Computed values

hybrid DFT (HSE06) gives CuSc$_2$O (space group R3m, rhombohedral) (-1.5% biaxial strain in the (0001) plane) (remark: without LO-TO splitting) a highest phonon wavenumber at q = 0 (without LO–TO splitting) of 372 cm^-1.

DFT-PBEsol gives Mg$_3$ZnTe$_4$ (space group P$\bar{4}$3m, cubic) (remark: without LO-TO splitting) a highest phonon wavenumber at q = 0 (without LO–TO splitting) of 272 cm^-1.

hybrid DFT (HSE06) predicts that Mg$_2$CdZn$_2$S$_5$ (space group R3m, rhombohedral) (remark: without LO-TO splitting) has a highest phonon wavenumber at q = 0 (without LO–TO splitting) of 405 cm^-1.

DFT-PBEsol gives Cd5Se3Te2 (space group R3m) (+1.5% uniaxial strain along [0001], other dimensions held) (remark: without LO-TO splitting) a highest phonon wavenumber at q = 0 (without LO–TO splitting) of 185 cm^-1.

rVV10 gives ThOHF (space group R$\bar{3}$m, rhombohedral) (remark: without LO-TO splitting) a highest phonon wavenumber at q = 0 (without LO–TO splitting) of 1382 cm^-1.

DFT-PBEsol gives ThSiSe (space group I4/mmm, tetragonal) (remark: without LO-TO splitting) a highest phonon wavenumber at q = 0 (without LO–TO splitting) of 305 cm^-1.

PET-MAD-S 1.6 (machine-learned potential) predicts that TaW$_3$Ru$_2$ (space group Cmm2, orthorhombic) (remark: without LO-TO splitting) has a highest phonon wavenumber at q = 0 (without LO–TO splitting) of 205 cm^-1.

DFT (r2SCAN) predicts that Ga$_2$NSb (space group Pmc2$_1$, orthorhombic) (+2.4% uniaxial strain along [100], other dimensions held) (remark: without LO-TO splitting) has a highest phonon wavenumber at q = 0 (without LO–TO splitting) of 557 cm^-1.

PET-MAD-S 1.6 (machine-learned potential) gives BaSrAg2P2 (space group P-3m1) (-3.6% biaxial strain in the (0001) plane) (remark: without LO-TO splitting) a highest phonon wavenumber at q = 0 (without LO–TO splitting) of 269 cm^-1.

DFT (r2SCAN) gives InB$_4$P$_5$ (space group R3m, rhombohedral) (remark: without LO-TO splitting) a highest phonon wavenumber at q = 0 (without LO–TO splitting) of 785 cm^-1.

DFT (r2SCAN) gives InGaAl2P4 (indium gallium aluminum phosphide) (space group #156) (remark: without LO-TO splitting) a highest phonon wavenumber at q = 0 (without LO–TO splitting) of 449 cm^-1.

MACE-MPA-0 (machine-learned potential) predicts that TaAu (space group Cmme, orthorhombic) (remark: without LO-TO splitting) has a highest phonon wavenumber at q = 0 (without LO–TO splitting) of 138 cm^-1.

DFT-PBEsol predicts that Zn$_6$S$_5$Te (space group Cm, monoclinic) (+2% uniaxial strain along [010], other dimensions held) (remark: without LO-TO splitting) has a highest phonon wavenumber at q = 0 (without LO–TO splitting) of 329 cm^-1.

DFT-PBEsol predicts that Mg$_7$S$_2$Se$_3$Te$_2$ (space group R3m, rhombohedral) (remark: without LO-TO splitting) has a highest phonon wavenumber at q = 0 (without LO–TO splitting) of 381 cm^-1.

DFT (r2SCAN) predicts that In$_4$Al$_2$AsBi$_5$ (space group P3m1, trigonal) (remark: without LO-TO splitting) has a highest phonon wavenumber at q = 0 (without LO–TO splitting) of 278 cm^-1.

DFT (r2SCAN) gives MgHgTe$_2$ (space group P$\bar{4}$m2, tetragonal) (remark: without LO-TO splitting) a highest phonon wavenumber at q = 0 (without LO–TO splitting) of 250 cm^-1.

DFT-PBEsol predicts that AgGaGeO$_4$ (space group I$\bar{4}$, tetragonal) (remark: without LO-TO splitting) has a highest phonon wavenumber at q = 0 (without LO–TO splitting) of 806 cm^-1.

PET-OMat-S+D3(BJ) (machine-learned potential) predicts that CdHgZn$_2$S$_4$ (space group P$\bar{4}$2m, tetragonal) (remark: without LO-TO splitting) has a highest phonon wavenumber at q = 0 (without LO–TO splitting) of 304 cm^-1.

DFT-PBEsol gives Hg3SSeTe (space group Cm) (remark: without LO-TO splitting) a highest phonon wavenumber at q = 0 (without LO–TO splitting) of 246 cm^-1.

DFT (r2SCAN) gives Co$_2$AlGe$_2$ (space group P$\bar{3}$m1, trigonal) (-1% biaxial strain in the (0001) plane) (remark: without LO-TO splitting) a highest phonon wavenumber at q = 0 (without LO–TO splitting) of 373 cm^-1.

PET-OMat-S (machine-learned potential) gives In$_7$P$_2$As$_3$Sb$_2$ (space group R3m, rhombohedral) (-1.5% uniaxial strain along [1-100]) (remark: without LO-TO splitting) a highest phonon wavenumber at q = 0 (without LO–TO splitting) of 293 cm^-1.

PET-MAD-S 1.6 (machine-learned potential) gives GaGeP (space group P3m1, trigonal) (remark: without LO-TO splitting) a highest phonon wavenumber at q = 0 (without LO–TO splitting) of 376 cm^-1.

r2SCAN+D3(BJ)-ATM predicts that FrScSe2 (space group R-3m) (remark: without LO-TO splitting) has a highest phonon wavenumber at q = 0 (without LO–TO splitting) of 269 cm^-1.

DFT (r2SCAN) predicts that half-Heusler VCoGe (remark: without LO-TO splitting) has a highest phonon wavenumber at q = 0 (without LO–TO splitting) of 302 cm^-1.